Relaxed structures from a DFT study of Sb on Se's site in MgZn7Se8 (F-43m)

They can include metastable forms and reference structures, such as a clean host or a free molecule. Learned potentials proposed many of the starting structures, and made any amorphous part.

A periodic cell (Mg4SbSe31Zn28, charge -1), relaxed in r2SCAN:
64
Lattice="0 11.4043 0 -11.4043 0 0 0 0 11.4043" pbc="T T T"
Zn -5.717 0.004 0
Zn -8.539 2.869 0.01
Zn -2.838 2.868 0.021
Zn -11.402 5.689 -0.001
Zn -2.881 8.524 0.003
Zn -8.539 8.57 0.024
Sb -10 1.407 1.413
Se -4.279 1.438 1.428
Se -1.459 4.331 1.441
Se -9.967 7.126 1.428
Se -7.074 9.947 1.445
Se -7.115 4.29 1.456
Se -4.257 7.147 1.452
Se -1.504 9.902 1.456
Zn -8.532 -0.001 2.867
Zn -2.828 0.027 2.852
Zn -5.717 2.87 2.863
Zn -0.013 2.867 2.865
Zn -8.539 5.684 2.863
Zn -2.872 5.728 2.858
Zn -5.679 8.529 2.86
Zn -11.378 8.579 2.85
Se -1.455 7.18 4.232
Se -4.226 9.949 4.232
Se -7.118 1.467 4.28
Se -1.46 1.455 4.32
Se -9.944 4.284 4.277
Se -4.272 4.292 4.286
Se -7.12 7.133 4.286
Se -9.951 9.949 4.316
Zn -11.391 0.013 5.677
Zn -8.542 2.868 5.685
Zn -2.873 2.859 5.729
Zn -5.703 5.706 5.706
Mg -0.015 5.715 5.698
Zn -8.552 8.538 5.729
Zn -2.842 8.563 5.695
Mg -5.689 11.39 5.699
Se -9.966 1.439 7.122
Se -4.255 1.454 7.145
Se -7.119 4.29 7.13
Se -4.267 7.139 7.123
Se -9.952 7.151 7.144
Se -1.417 9.988 7.115
Se -1.456 4.251 7.163
Se -7.155 9.951 7.163
Zn -5.687 2.845 8.532
Zn -8.559 5.725 8.533
Zn -0.005 8.525 8.523
Zn -2.879 11.401 8.523
Zn -8.538 0.023 8.568
Zn -11.382 2.868 8.567
Zn -2.847 5.703 8.552
Zn -5.704 8.56 8.551
Se -7.085 1.448 9.949
Se -1.513 1.48 9.886
Se -4.236 4.243 9.933
Se -9.956 4.322 9.948
Se -7.162 7.173 9.936
Se -9.927 9.891 9.885
Se -1.427 7.129 9.973
Se -4.276 9.979 9.973
Mg -0.11 11.294 11.269
Mg -5.693 5.713 11.377

A periodic cell (Mg4SbSe31Zn28, charge +1), relaxed in r2SCAN with forces of up to 0.12 eV/Å left:
64
Lattice="0 11.4043 0 -11.4043 0 0 0 0 11.4043" pbc="T T T"
Zn -5.723 0.006 0.016
Mg -0.137 0.019 0.02
Zn -8.571 8.574 0.016
Zn -2.836 8.588 0.013
Se -1.603 4.395 1.332
Se -4.266 1.415 1.414
Se -6.968 4.328 1.403
Se -9.968 7.111 1.424
Se -7.154 9.995 1.448
Se -4.261 7.237 1.455
Se -1.446 9.944 1.524
Sb -9.783 1.844 1.831
Zn -0.635 2.727 2.724
Zn -8.468 5.677 2.749
Zn -5.642 2.86 2.854
Zn -2.931 5.782 2.871
Zn -11.362 8.534 2.877
Zn -5.764 8.536 2.867
Zn -2.941 11.34 2.882
Zn -8.459 11.376 3.016
Se -9.837 3.861 3.858
Se -1.408 7.114 4.24
Se -6.964 1.41 4.324
Se -4.266 4.298 4.297
Se -7.172 7.091 4.284
Se -4.254 9.846 4.273
Se -9.959 9.949 4.323
Se -1.592 1.339 4.398
Mg -11.335 5.533 5.531
Zn -8.469 2.745 5.675
Zn -5.708 5.701 5.705
Zn -8.569 8.514 5.744
Zn -2.806 8.498 5.722
Zn -11.386 11.371 5.727
Zn -2.925 2.868 5.786
Mg -5.61 11.31 5.803
Se -9.964 1.427 7.11
Se -1.408 4.249 7.113
Se -7.176 4.285 7.087
Se -10.011 7.096 7.094
Se -4.282 7.13 7.129
Se -1.428 9.977 7.146
Se -4.255 1.456 7.24
Se -7.194 9.93 7.192
Zn -11.363 2.877 8.529
Zn -5.768 2.861 8.536
Zn -8.573 5.74 8.513
Zn -2.811 5.72 8.507
Zn -8.566 0.015 8.577
Zn -2.834 0.005 8.596
Zn -0.002 8.549 8.552
Zn -5.701 8.565 8.567
Se -4.264 4.273 9.846
Se -1.445 1.529 9.941
Se -9.964 4.326 9.942
Se -7.202 7.196 9.924
Se -7.147 1.447 9.996
Se -1.429 7.148 9.977
Se -9.979 10.003 10.001
Se -4.275 9.995 9.995
Zn -2.952 2.876 11.336
Mg -5.62 5.809 11.304
Zn -8.451 3.018 11.362
Zn -11.391 5.718 11.377

A periodic cell (Mg4SbSe31Zn28, charge +1, atomic moments summing to 1.1 μB), relaxed in r2SCAN:
64
Lattice="0 11.4043 0 -11.4043 0 0 0 0 11.4043" pbc="T T T"
Zn -2.872 8.535 0.009
Se -4.271 1.433 1.421
Se -7.116 4.288 1.432
Se -1.435 4.297 1.405
Se -9.971 7.131 1.422
Se -7.111 9.97 1.405
Sb -9.876 1.531 1.474
Se -4.249 7.159 1.464
Se -1.491 9.911 1.503
Zn -5.694 2.874 2.82
Zn -8.53 5.708 2.821
Zn -2.874 5.713 2.876
Zn -5.697 8.531 2.878
Zn -0.001 8.516 2.864
Zn -2.888 11.4 2.864
Zn -0.192 2.916 3
Zn -8.49 11.216 3.001
Se -7.173 1.48 4.216
Se -9.927 4.231 4.214
Se -1.486 1.396 4.338
Se -4.281 4.275 4.274
Se -7.133 7.124 4.275
Se -1.471 7.155 4.252
Se -10.011 9.921 4.339
Se -4.249 9.932 4.253
Mg -5.704 0.002 5.69
Zn -8.553 2.854 5.72
Zn -2.88 2.874 5.736
Mg -11.402 5.701 5.689
Zn -5.689 5.718 5.697
Zn -8.533 8.526 5.737
Zn -2.852 8.55 5.726
Zn -0.007 11.402 5.743
Se -9.973 1.434 7.127
Se -4.252 1.463 7.149
Se -7.116 4.293 7.103
Se -4.272 7.134 7.13
Se -1.43 9.979 7.149
Se -1.452 4.255 7.15
Se -9.946 7.157 7.15
Se -7.151 9.954 7.151
Zn -8.526 0.024 8.536
Zn -2.867 0.011 8.544
Zn -11.381 2.882 8.536
Zn -5.68 2.88 8.52
Zn -8.53 5.73 8.521
Zn -2.828 5.725 8.541
Zn -11.399 8.542 8.544
Zn -5.679 8.58 8.543
Se -7.076 1.444 9.924
Se -1.465 1.505 9.923
Se -9.962 4.332 9.926
Se -4.226 4.265 9.914
Se -7.141 7.18 9.914
Se -9.902 9.94 9.925
Se -1.419 7.146 9.983
Se -4.26 9.99 9.984
Zn -8.463 2.944 11.28
Mg -0.181 11.227 11.257
Zn -5.691 0.026 11.385
Zn -2.883 2.869 11.394
Zn -11.381 5.718 11.384
Mg -5.676 5.731 11.362
Zn -8.538 8.52 11.395

A periodic cell (Mg4SbSe31Zn28, charge +3), relaxed in r2SCAN:
64
Lattice="0 11.4043 0 -11.4043 0 0 0 0 11.4043" pbc="T T T"
Zn -2.84 2.881 0.009
Zn -11.311 5.724 0.03
Zn -8.515 8.525 0.037
Zn -2.973 8.552 0.204
Sb -9.527 0.466 0.883
Se -7.235 10.278 1.322
Se -4.246 1.488 1.432
Se -7.241 4.149 1.413
Se -1.439 4.366 1.416
Se -9.944 7.173 1.448
Se -1.423 9.981 1.438
Se -4.375 7.15 1.505
Zn -2.83 0.043 2.787
Zn -5.717 2.878 2.82
Zn -8.524 5.69 2.795
Zn -0.046 8.518 2.83
Zn -2.905 5.741 2.889
Zn -0.319 3.171 3.143
Zn -5.582 8.46 3.106
Zn -8.493 11.097 3.336
Se -7.22 1.49 4.233
Se -9.915 4.263 4.223
Se -1.403 1.401 4.291
Se -4.307 4.29 4.268
Se -7.172 7.132 4.298
Se -1.493 7.193 4.266
Se -4.204 10.032 4.254
Se -10.094 9.821 4.462
Mg -5.727 0.044 5.71
Zn -8.558 2.888 5.747
Zn -2.814 2.923 5.672
Mg -11.375 5.741 5.692
Zn -5.68 5.738 5.712
Zn -2.867 8.595 5.734
Zn -11.371 0.044 5.787
Zn -8.526 8.516 5.818
Se -4.237 1.556 7.072
Se -7.132 4.355 7.111
Se -4.256 7.168 7.143
Se -9.957 1.469 7.152
Se -1.432 4.291 7.16
Se -9.9 7.117 7.25
Se -7.138 9.955 7.189
Se -1.444 10.071 7.242
Zn -0.248 8.263 8.289
Zn -8.426 0.128 8.508
Zn -0.007 2.881 8.548
Zn -5.585 3.028 8.453
Zn -2.827 5.745 8.55
Zn -2.953 0.249 8.57
Zn -5.658 8.58 8.575
Zn -8.517 5.652 8.674
Se -6.918 1.525 9.801
Se -1.386 1.483 10.021
Se -9.972 4.234 10.025
Se -4.178 4.314 9.957
Se -7.14 7.214 9.966
Se -4.196 10.021 10.001
Se -1.427 7.208 10.087
Se -9.826 10.267 10.18
Mg -1.004 10.399 10.372
Zn -5.589 0.158 11.303
Zn -8.497 2.691 11.261
Mg -5.772 5.643 11.4

A periodic cell (Mg4SbSe31Zn28, atomic moments summing to 0.5 μB), relaxed in r2SCAN:
64
Lattice="0 11.4043 0 -11.4043 0 0 0 0 11.4043" pbc="T T T"
Zn -2.88 2.88 0.009
Zn -8.525 8.526 0.01
Zn -2.866 8.542 0.021
Se -4.28 1.437 1.43
Se -7.139 4.268 1.431
Se -1.483 4.345 1.41
Se -9.969 7.127 1.429
Se -7.06 9.923 1.412
Sb -9.893 1.513 1.512
Se -4.25 7.156 1.458
Se -1.482 9.923 1.505
Zn -5.725 2.862 2.844
Zn -8.547 5.682 2.844
Zn -2.872 0.017 2.877
Zn -0.159 2.887 2.868
Zn -2.883 5.726 2.87
Zn -11.386 8.535 2.879
Zn -5.68 8.521 2.871
Zn -8.517 11.251 2.87
Se -7.162 1.443 4.228
Se -9.964 4.242 4.226
Se -1.479 1.431 4.33
Se -4.289 4.278 4.278
Se -7.129 7.116 4.276
Se -1.472 7.168 4.255
Se -9.973 9.928 4.332
Se -4.238 9.934 4.255
Zn -11.392 0.015 5.7
Zn -8.559 2.847 5.669
Zn -2.879 2.869 5.73
Zn -5.702 5.706 5.704
Mg -0.004 5.704 5.694
Zn -8.537 8.525 5.731
Zn -2.837 8.569 5.73
Mg -5.701 11.401 5.695
Se -9.966 1.439 7.122
Se -7.132 4.275 7.101
Se -4.27 7.137 7.125
Se -1.407 10.001 7.142
Se -4.249 1.46 7.153
Se -1.461 4.257 7.161
Se -9.949 7.158 7.154
Se -7.15 9.945 7.161
Zn -8.526 0.024 8.541
Zn -2.854 0.022 8.546
Zn -11.382 2.88 8.54
Zn -5.685 2.868 8.52
Zn -8.539 5.723 8.52
Zn -11.386 8.555 8.547
Zn -2.833 5.73 8.553
Zn -5.676 8.574 8.553
Se -7.072 1.438 9.928
Se -1.468 1.507 9.932
Se -9.968 4.334 9.929
Se -4.236 4.262 9.916
Se -7.144 7.17 9.916
Se -9.899 9.938 9.934
Se -1.415 7.158 9.981
Se -4.249 9.992 9.981
Zn -8.511 2.895 11.298
Mg -0.143 11.264 11.283
Zn -5.694 0.01 11.397
Zn -11.397 5.713 11.397
Mg -5.69 5.716 11.379

A periodic cell (Mg4SbSe31Zn28, charge +2, atomic moments summing to 0.5 μB), relaxed in r2SCAN with forces of up to 0.14 eV/Å left:
64
Lattice="0 11.4043 0 -11.4043 0 0 0 0 11.4043" pbc="T T T"
Zn -5.643 0.035 0.031
Zn -2.879 2.847 0.024
Zn -11.304 5.737 0.021
Zn -8.454 8.589 0.127
Zn -2.973 8.523 0.192
Sb -9.914 0.898 0.907
Se -7.23 4.188 1.425
Se -1.404 4.314 1.386
Se -4.266 1.467 1.463
Se -4.3 7.079 1.52
Se -9.943 7.174 1.452
Se -6.977 9.964 1.494
Se -1.452 9.954 1.475
Zn -2.867 0.024 2.835
Zn -8.513 5.719 2.823
Zn -5.74 2.869 2.858
Zn -2.84 5.693 2.887
Zn -0.009 8.529 2.878
Zn -8.558 11.218 2.901
Zn -5.635 8.523 2.958
Zn -0.289 3.109 3.114
Se -7.231 1.441 4.184
Se -9.895 4.221 4.213
Se -1.41 1.388 4.314
Se -4.278 4.277 4.278
Se -7.12 7.123 4.308
Se -1.46 7.166 4.277
Se -9.996 9.911 4.35
Se -4.194 9.971 4.286
Zn -11.309 0.021 5.742
Mg -5.761 0.003 5.669
Zn -8.515 2.836 5.724
Zn -2.835 2.888 5.704
Mg -11.356 5.696 5.681
Zn -5.671 5.719 5.72
Zn -8.497 8.581 5.732
Zn -2.839 8.571 5.739
Se -4.291 1.518 7.081
Se -7.118 4.316 7.122
Se -9.942 1.458 7.164
Se -1.446 4.286 7.159
Se -9.892 7.166 7.164
Se -4.252 7.161 7.156
Se -7.164 9.975 7.228
Se -1.403 10.068 7.216
Zn -0.248 8.25 8.268
Zn -2.974 0.179 8.533
Zn -0.002 2.88 8.533
Zn -5.632 2.958 8.52
Zn -8.443 0.139 8.587
Zn -8.507 5.72 8.586
Zn -2.836 5.736 8.565
Zn -5.668 8.579 8.58
Se -9.988 4.338 9.923
Se -6.96 1.5 9.953
Se -1.454 1.488 9.956
Se -4.198 4.298 9.965
Se -7.172 7.234 9.963
Se -4.202 10.008 10.01
Se -1.414 7.208 10.075
Se -9.784 10.398 10.386
Mg -0.951 10.447 10.44
Zn -8.564 2.853 11.243
Mg -5.768 5.678 11.399

A periodic cell (Mg4SbSe31Zn28, charge +5), relaxed in r2SCAN with forces of up to 0.12 eV/Å left:
64
Lattice="0 11.4043 0 -11.4043 0 0 0 0 11.4043" pbc="T T T"
Mg -5.695 5.703 0.027
Se -1.454 4.373 1.306
Se -7.024 9.949 1.311
Se -4.278 1.475 1.399
Se -9.918 7.12 1.397
Se -7.165 4.234 1.48
Se -4.224 7.178 1.491
Se -1.48 9.915 1.575
Sb -11.102 0.299 2.186
Zn -5.671 2.864 2.826
Zn -8.532 5.73 2.829
Zn -2.805 5.746 2.844
Zn -5.658 8.594 2.847
Zn -3.116 0.002 2.865
Zn -11.388 8.283 2.866
Zn -0.311 3.42 3.107
Zn -7.977 11.094 3.108
Se -1.264 1.349 4.039
Se -10.047 10.14 4.037
Se -4.26 4.334 4.215
Se -7.068 7.142 4.222
Se -7.13 1.534 4.256
Se -9.863 4.262 4.251
Se -1.459 7.142 4.325
Se -4.259 9.937 4.326
Mg -5.683 0.063 5.737
Mg -11.332 5.714 5.733
Zn -5.661 5.739 5.694
Zn -11.347 0.054 5.818
Zn -8.52 2.875 5.786
Zn -2.822 8.579 5.779
Zn -3.093 3.265 5.975
Zn -8.131 8.309 5.988
Se -9.939 1.458 7.145
Se -4.219 1.545 7.138
Se -7.079 4.322 7.108
Se -9.853 7.178 7.142
Se -4.246 7.154 7.14
Se -1.362 4.267 7.227
Se -7.129 10.041 7.233
Se -1.358 10.04 7.166
Zn -2.758 0.252 8.474
Zn -2.812 5.746 8.544
Zn -11.152 8.636 8.478
Zn -5.652 8.589 8.547
Zn -8.606 0.035 8.615
Zn -11.363 2.794 8.612
Zn -5.669 2.936 8.558
Zn -8.46 5.729 8.566
Se -7.063 1.429 9.933
Se -9.961 4.324 9.938
Se -4.199 4.303 9.94
Se -7.094 7.202 9.945
Se -1.318 7.246 9.922
Se -4.146 10.082 9.917
Se -1.336 1.433 10.095
Se -9.969 10.059 10.095
Mg -1.1 10.302 10.415
Zn -8.223 3.161 11.059
Zn -3.17 8.229 11.097
Zn -2.882 2.846 11.342
Zn -8.55 8.523 11.349
Zn -5.633 0.055 11.371
Zn -11.336 5.758 11.371

A periodic cell (Mg4SbSe31Zn28, charge +4, atomic moments summing to 0.5 μB), relaxed in r2SCAN with forces of up to 0.15 eV/Å left:
64
Lattice="0 11.4043 0 -11.4043 0 0 0 0 11.4043" pbc="T T T"
Zn -2.82 2.821 0.013
Mg -5.738 5.627 0.033
Zn -11.372 5.742 0.045
Zn -2.975 8.572 0.226
Sb -9.727 0.347 0.552
Se -7.5 10.383 1.236
Se -4.258 1.466 1.447
Se -1.433 4.323 1.415
Se -1.351 10.017 1.407
Se -7.225 4.142 1.465
Se -9.967 7.142 1.459
Se -4.311 7.118 1.521
Zn -2.805 0.037 2.772
Zn -8.549 5.678 2.815
Zn -0.036 8.523 2.837
Zn -5.665 2.871 2.865
Zn -2.833 5.721 2.907
Zn -0.323 3.153 3.161
Zn -5.426 8.298 3.241
Zn -8.287 11.112 3.418
Se -9.908 4.228 4.232
Se -4.17 10.023 4.249
Se -1.439 1.405 4.314
Se -7.12 1.521 4.323
Se -4.287 4.317 4.289
Se -7.181 7.122 4.299
Se -1.454 7.2 4.285
Se -10.066 9.925 4.379
Zn -2.821 2.947 5.709
Mg -11.358 5.714 5.699
Zn -5.697 5.733 5.737
Zn -2.853 8.585 5.745
Mg -5.636 0.035 5.756
Zn -11.38 0.055 5.777
Zn -8.546 2.893 5.775
Zn -8.533 8.576 5.76
Se -9.975 1.482 7.14
Se -4.226 1.578 7.145
Se -7.136 4.356 7.147
Se -4.261 7.166 7.148
Se -1.436 4.304 7.189
Se -9.884 7.154 7.199
Se -7.099 9.941 7.163
Se -1.456 10.071 7.231
Zn -0.243 8.255 8.259
Zn -8.441 0.106 8.398
Zn -0.031 2.867 8.547
Zn -5.616 3.03 8.502
Zn -2.944 0.248 8.603
Zn -8.516 5.712 8.646
Zn -2.862 5.738 8.569
Zn -5.646 8.576 8.588
Se -7.016 1.496 9.827
Se -9.877 10.077 9.943
Se -10.024 4.308 9.986
Se -4.171 4.274 9.992
Se -7.104 7.192 9.988
Se -4.231 10.043 10.047
Se -1.313 1.423 10.063
Se -1.453 7.227 10.072
Mg -1.093 10.251 10.242
Zn -8.394 2.978 11.124
Zn -5.645 0.173 11.357
Zn -8.576 8.439 11.398

A periodic cell (Mg4SbSe31Zn28, charge -1), relaxed in r2SCAN:
64
Lattice="0 11.4043 0 -11.4043 0 0 0 0 11.4043" pbc="T T T"
Mg -11.399 0.004 0.001
Zn -5.716 0.02 0.022
Zn -2.849 2.824 0.021
Zn -8.545 2.857 0
Zn -11.384 5.686 0.022
Zn -8.581 8.555 0.024
Se -4.278 1.425 1.424
Se -7.152 4.25 1.443
Se -1.422 4.269 1.43
Se -9.978 7.124 1.424
Se -1.453 9.948 1.444
Se -7.134 9.982 1.43
Se -9.938 1.466 1.462
Se -4.243 7.161 1.458
Zn -2.849 0.012 2.822
Zn -5.713 2.831 2.828
Zn -8.572 5.689 2.828
Zn -11.391 8.551 2.823
Zn -0.004 2.85 2.86
Zn -2.861 5.692 2.868
Zn -5.713 8.542 2.868
Zn -8.554 11.399 2.861
Se -7.163 1.455 4.24
Se -9.947 4.24 4.24
Se -4.288 4.229 4.238
Se -7.176 7.115 4.236
Se -1.425 7.171 4.196
Se -4.234 9.981 4.193
Se -1.424 1.422 4.269
Se -9.981 9.977 4.269
Zn -11.387 0.015 5.701
Zn -8.577 2.826 5.703
Zn -2.854 2.853 5.704
Zn -5.726 5.68 5.674
Mg -0.015 5.707 5.699
Zn -8.55 8.548 5.706
Zn -2.832 8.576 5.671
Mg -5.697 11.387 5.701
Se -9.98 1.425 7.129
Se -7.165 4.238 7.107
Sb -4.278 7.123 7.131
Se -1.388 10.016 7.114
Se -4.24 1.451 7.164
Se -1.415 4.195 7.163
Se -9.952 7.164 7.166
Se -7.209 9.989 7.167
Zn -5.703 2.865 8.546
Zn -8.539 5.7 8.546
Zn -8.579 0.017 8.564
Zn -11.387 2.827 8.562
Zn -2.822 5.664 8.571
Zn -0.028 8.548 8.563
Zn -5.739 8.578 8.574
Zn -2.856 11.376 8.562
Se -1.456 1.449 9.947
Se -9.954 9.946 9.948
Se -7.13 1.435 9.975
Se -4.226 4.197 9.978
Se -9.969 4.272 9.976
Se -1.385 7.107 10.023
Se -7.209 7.179 9.98
Se -4.295 10.016 10.023
Mg -5.691 5.712 11.372
Zn -2.853 8.546 11.389

A periodic cell (Mg4SbSe31Zn28, charge +1, atomic moments summing to 1.2 μB), relaxed in r2SCAN:
64
Lattice="0 11.4043 0 -11.4043 0 0 0 0 11.4043" pbc="T T T"
Zn -5.733 0.003 0.021
Zn -8.559 2.845 0.023
Zn -2.839 2.817 0.033
Zn -11.4 5.671 0.02
Mg -5.7 5.704 0.014
Zn -8.587 8.566 0.033
Zn -2.845 8.556 0.029
Se -4.282 1.421 1.425
Se -1.428 4.271 1.431
Se -9.982 7.121 1.425
Se -7.133 9.975 1.432
Se -1.441 9.961 1.441
Se -9.943 1.461 1.465
Se -7.16 4.243 1.463
Se -4.239 7.164 1.457
Zn -2.826 0.019 2.822
Zn -5.725 2.833 2.841
Zn -8.57 5.677 2.841
Zn -2.833 5.727 2.841
Zn -11.383 8.577 2.822
Zn -5.676 8.569 2.842
Zn -8.548 0.013 2.851
Zn -11.392 2.856 2.851
Se -7.159 1.46 4.247
Se -9.944 4.245 4.247
Se -1.411 7.175 4.189
Se -4.228 9.993 4.19
Se -1.412 1.436 4.259
Se -4.258 4.271 4.26
Se -7.131 7.144 4.261
Se -9.967 9.991 4.259
Zn -5.846 5.554 5.615
Zn -2.769 8.634 5.593
Zn -11.38 0.022 5.676
Mg -5.685 -0.001 5.689
Zn -8.582 2.822 5.687
Zn -2.852 2.817 5.692
Mg 0 5.719 5.688
Zn -8.587 8.551 5.693
Se -9.978 1.425 7.13
Se -7.172 4.232 7.148
Se -1.451 4.226 7.144
Sb -4.241 7.161 7.092
Se -7.178 9.95 7.146
Se -1.385 10.019 7.097
Se -4.24 1.455 7.158
Se -9.95 7.164 7.159
Zn -2.831 -0.001 8.526
Zn -0.002 8.573 8.525
Zn -8.576 0.006 8.577
Zn -11.396 2.829 8.575
Zn -5.711 2.813 8.553
Zn -8.592 5.694 8.552
Zn -2.774 5.546 8.696
Zn -5.854 8.629 8.697
Se -1.465 1.456 9.943
Se -9.949 9.938 9.943
Se -7.14 1.42 9.987
Se -4.268 4.184 9.989
Se -9.984 4.264 9.986
Se -7.221 7.137 9.989
Se -1.415 7.138 9.981
Se -4.263 9.988 9.983
Mg -11.391 0.013 11.397

A periodic cell (Mg4SbSe31Zn28, charge +3), relaxed in r2SCAN:
64
Lattice="0 11.4043 0 -11.4043 0 0 0 0 11.4043" pbc="T T T"
Mg -11.403 0.017 0
Zn -2.817 8.518 0.032
Zn -2.838 2.719 0.103
Zn -11.288 5.501 0.11
Mg -5.722 5.702 0.059
Zn -8.655 8.552 0.052
Zn -6.02 0.245 0.258
Se -9.941 1.475 1.436
Se -1.47 4.272 1.428
Se -10.078 7.13 1.419
Se -4.234 7.178 1.43
Se -7.137 9.918 1.446
Se -1.485 9.954 1.419
Se -4.285 1.332 1.484
Se -7.202 4.231 1.453
Zn -8.56 0.023 2.827
Zn -5.731 2.838 2.821
Zn -11.388 2.864 2.825
Zn -8.626 5.679 2.81
Zn -2.86 5.747 2.842
Zn -5.626 8.56 2.876
Zn -0.065 8.585 2.857
Zn -2.861 11.304 2.92
Se -7.166 1.466 4.226
Se -1.443 1.457 4.2
Se -9.962 4.247 4.244
Se -4.266 4.272 4.227
Se -7.16 7.149 4.195
Se -9.966 9.989 4.203
Se -1.481 7.18 4.255
Se -4.21 9.878 4.344
Zn -6.052 5.384 5.334
Zn -11.273 0.163 5.537
Zn -8.601 8.544 5.631
Mg -5.691 0.019 5.665
Zn -2.869 2.814 5.654
Zn -8.534 2.879 5.674
Mg -0.005 5.724 5.678
Zn -2.601 8.715 5.768
Se -1.171 10.2 7.047
Se -9.946 1.497 7.091
Se -4.248 1.472 7.124
Se -1.485 4.225 7.119
Se -9.932 7.17 7.115
Se -7.231 9.98 7.085
Se -7.112 4.292 7.156
Sb -3.615 7.603 7.992
Zn -2.72 0.095 8.386
Zn -11.273 8.685 8.437
Zn -8.627 0.029 8.516
Zn -5.699 2.798 8.523
Zn -0.017 2.808 8.523
Zn -8.607 5.712 8.514
Zn -2.749 5.132 8.885
Zn -6.276 8.81 8.869
Se -4.113 9.718 9.584
Se -1.49 7.197 9.724
Se -7.164 1.419 9.931
Se -1.472 1.456 9.944
Se -9.999 4.258 9.914
Se -7.289 7.086 10.047
Se -9.928 9.971 9.959
Se -4.359 4.044 10.135
Zn -8.583 2.859 11.38

A periodic cell (Mg4SbSe31Zn28, charge +3, atomic moments summing to 1.1 μB), relaxed in r2SCAN:
64
Lattice="0 11.4043 0 -11.4043 0 0 0 0 11.4043" pbc="T T T"
Zn -5.734 0.012 0.013
Zn -8.54 2.833 0.031
Zn -11.316 5.693 0.045
Zn -2.84 8.584 0.062
Zn -8.648 8.656 0.075
Zn -2.558 2.581 0.318
Se -9.947 1.454 1.444
Se -7.102 4.235 1.425
Se -1.413 4.323 1.449
Se -4.223 7.153 1.442
Se -7.118 9.991 1.44
Se -4.289 1.409 1.451
Se -9.956 7.137 1.459
Se -1.44 9.966 1.473
Zn -11.388 2.826 2.841
Zn -8.513 5.678 2.804
Zn -5.699 8.522 2.812
Zn -11.378 8.568 2.844
Zn -8.582 11.397 2.841
Zn -5.736 2.831 2.86
Zn -2.891 5.711 2.866
Zn -2.846 11.382 2.874
Se -7.169 1.434 4.226
Se -9.929 4.244 4.164
Se -1.44 7.137 4.224
Se -4.271 9.926 4.242
Se -1.411 1.411 4.265
Se -4.264 4.246 4.274
Se -7.132 7.146 4.263
Se -9.981 9.984 4.276
Zn -2.492 8.886 5.399
Zn -5.969 5.443 5.491
Zn -8.659 2.773 5.595
Mg -11.308 5.726 5.645
Zn -11.381 0.007 5.697
Mg -5.687 0.027 5.701
Zn -2.836 2.804 5.68
Zn -8.563 8.584 5.692
Se -9.958 1.391 7.124
Se -7.313 4.224 7.087
Se -1.304 4.163 7.061
Se -9.936 7.197 7.137
Se -4.232 1.483 7.157
Se -7.141 9.956 7.15
Se -1.414 10.018 7.181
Sb -4.631 6.601 7.635
Zn -5.815 2.814 8.404
Zn -11.313 8.598 8.538
Zn -8.515 0.035 8.562
Zn -2.908 0.021 8.571
Zn -11.308 2.808 8.569
Zn -8.66 5.71 8.558
Zn -2.195 5.505 8.746
Zn -5.958 8.746 8.83
Se -4.412 4.689 9.432
Se -1.484 1.497 9.913
Se -9.927 10.014 9.932
Se -7.086 1.466 9.977
Se -9.972 4.253 10.009
Se -7.325 7.176 10.017
Se -4.266 9.988 10.018
Se -1.293 7.222 10.056
Mg -0.008 0.02 11.385
Mg -5.738 5.781 11.395

A periodic cell (Mg4SbSe31Zn28, atomic moments summing to 0.6 μB), relaxed in r2SCAN:
64
Lattice="0 11.4043 0 -11.4043 0 0 0 0 11.4043" pbc="T T T"
Mg -11.397 0.007 0.004
Zn -2.843 2.818 0.029
Zn -8.541 2.864 0.027
Zn -0.006 5.681 0.01
Zn -8.586 8.56 0.029
Zn -5.723 11.398 0.012
Se -4.284 1.42 1.424
Se -1.427 4.27 1.436
Se -9.983 7.118 1.425
Se -1.464 9.939 1.424
Se -7.134 9.976 1.436
Se -9.936 1.467 1.465
Se -7.139 4.264 1.46
Se -4.24 7.163 1.452
Zn -2.833 0.011 2.815
Zn -5.714 2.84 2.839
Zn -8.561 5.688 2.841
Zn -11.392 8.569 2.815
Zn -8.544 0.01 2.856
Zn -11.392 2.86 2.856
Zn -2.834 5.729 2.85
Zn -5.674 8.569 2.85
Se -7.156 1.469 4.246
Se -9.934 4.248 4.246
Se -1.412 7.182 4.199
Se -4.222 9.991 4.199
Se -1.414 1.427 4.253
Se -4.256 4.267 4.268
Se -7.135 7.148 4.271
Se -9.976 9.988 4.253
Zn -5.828 5.572 5.641
Zn -2.798 8.605 5.644
Zn -11.381 0.022 5.685
Zn -8.578 2.825 5.7
Zn -2.832 2.821 5.71
Mg -0.006 5.712 5.695
Zn -8.582 8.571 5.712
Mg -5.692 11.398 5.695
Se -9.978 1.426 7.131
Se -1.396 4.179 7.147
Se -7.224 10.008 7.149
Se -1.385 10.018 7.108
Se -4.236 1.448 7.166
Se -7.169 4.235 7.163
Se -9.955 7.167 7.165
Sb -4.243 7.161 7.15
Zn -8.587 0.02 8.576
Zn -11.384 2.817 8.575
Zn -5.691 2.821 8.575
Zn -2.811 5.565 8.558
Zn -8.581 5.713 8.577
Zn -5.835 8.594 8.558
Zn -0.022 8.556 8.554
Zn -2.847 11.379 8.555
Se -1.461 1.445 9.95
Se -7.14 1.427 9.996
Se -4.234 4.187 9.984
Se -9.977 4.264 9.995
Se -1.423 7.103 9.974
Se -7.216 7.171 9.984
Se -9.959 9.942 9.951
Se -4.301 9.982 9.977
Mg -5.69 5.714 11.377
Zn -2.864 8.539 11.376
